V4Rh3 in R-3 / a learned potential, on a structure that the potential relaxed and DFT didn't / volume by a learned potential, on a structure that it relaxed and DFT didn't: 13.51 Å³ per atom / formation energy by a learned potential, on a structure that it relaxed and DFT didn't: -0.293 eV per atom / energy above rivals by a learned potential, on a structure that it relaxed and DFT didn't: 119 meV per atom
AgAs2 in C2/c / a learned potential, on a structure that the potential relaxed and DFT didn't / volume by a learned potential, on a structure that it relaxed and DFT didn't: 21.07 Å³ per atom / formation energy by a learned potential, on a structure that it relaxed and DFT didn't: 0.086 eV per atom / energy above rivals by a learned potential, on a structure that it relaxed and DFT didn't: 86 meV per atom